Calculated properties

Compound  Case  Theory  Remark  0 K thermochemical threshold energy [eV]
gas-phase ion-pair formation e⁻ + Co(CO)2(NO)(OH2) → Co(CO)(NO)(OH2)⁻ (as loosely held pieces) + CO⁺ + e⁻  -  ωB97M-V//ωB97X-D3(BJ)  not checked against measurements; spin-contaminated  14.09
electron-induced dipolar dissociation of gaseous AlH₂(OSiH₃) into H⁻ and AlH(OSiH₃)⁺  -  PBE0-D3(BJ)//ωB97X-D3(BJ)  not checked against measurements  9.89
the gas-phase dissociative electron attachment e⁻ + InMe2Ph → InMe2⁻ + Ph  -  r²SCAN-D4//ωB97X-D3(BJ)  not checked against measurements  1.70
gas-phase ion-pair formation e⁻ + P(vinyl)2 → P(vinyl)⁻ (rearranged) + C2H3⁺ + e⁻  -  B2GP-PLYP-D3(BJ)//ωB97X-D3(BJ)  not checked against measurements  10.99
gas-phase dissociative ionization e⁻ + Zn(SMe) → Zn + SMe⁺ + 2 e⁻  -  PBE0-D3(BJ)//ωB97X-D3(BJ)  not checked against measurements  10.13
reaction InBr₂I(g) + e⁻ → InBrI⁺(g) + Br(g) + 2e⁻  -  CCSD(T)//ωB97X-D3(BJ)  not checked against measurements  10.71
gas-phase dissociative electron attachment e⁻ + GeH3(NHtBu) → GeH2(NHtBu) + H⁻  -  PBE0-D3(BJ)//ωB97X-D3(BJ)  not checked against measurements  2.65
gas-phase dissociative ionization e⁻ + AlH2(hmds) → AlH2⁺ + hmds + 2 e⁻  hmds: bis(trimethylsilyl)amido  B2GP-PLYP-D3(BJ)//ωB97X-D3(BJ)  not checked against measurements  11.91
the gas-phase dissociative electron attachment e⁻ + As(iPr)Cl2 → As(iPr)Cl⁻ + Cl  -  CCSD(T)//ωB97X-D3(BJ)  not checked against measurements  1.93
gas-phase ion-pair formation e⁻ + TaCl4(OEt) → TaCl3(OEt)⁺ + Cl⁻ + e⁻  -  r²SCAN-D4//ωB97X-D3(BJ)  not checked against measurements  6.67
gas-phase dissociative ionization e⁻ + Sn(OEt) → Sn + OEt⁺ (rearranged) + 2 e⁻  -  PBE0-D3(BJ)//ωB97X-D3(BJ)  not checked against measurements; an atom's spin-orbit lowering may be too small  9.39
gas-phase dissociative ionization e⁻ + GaBr3(PMe3) → GaBr3 + PMe3⁺ + 2 e⁻  -  ωB97M-V//ωB97X-D3(BJ)  not checked against measurements  9.29
gas-phase dissociative ionization e⁻ + Ti(NMe2)(OH) → Ti(NMe2)⁺ + OH + 2 e⁻  -  PBE0-D3(BJ)//ωB97X-D3(BJ)  not checked against measurements  10.99
the gas-phase dissociative electron attachment e⁻ + C5F10O → (CF3)2CFC(O)CF2 + F⁻  parent molecule: perfluoro(3-methyl-2-butanone)  ωB97M-V//ωB97X-D3(BJ)  not checked against measurements  1.43
the gas-phase dissociative ionization e⁻ + AlMe3(NHMe2) → AlMe3 + HNMe2⁺ + 2 e⁻  -  CCSD(T)//ωB97X-D3(BJ)  not checked against measurements  9.52
reaction AlH₂Br(g) + e⁻ → AlH₂⁺(g) + Br(g) + 2e⁻  -  r²SCAN-D4//ωB97X-D3(BJ)  not checked against measurements  11.67